First-principles data

- Sc2Co3Si4 in Cmce, #64: r²SCAN scandium 3d density of states at the Fermi energy per eV per scandium atom 0.47, cobalt 3d density of states at the Fermi energy per eV per cobalt atom 0.72, silicon 3p density of states at the Fermi energy per eV per silicon atom 0.21
- Hf2NbB2 in P4/mbm: r²SCAN hafnium 5d density of states at the Fermi energy per eV per hafnium atom 0.69, niobium 4d density of states at the Fermi energy per eV per niobium atom 1.60, boron 2p density of states at the Fermi energy per eV per boron atom 0.22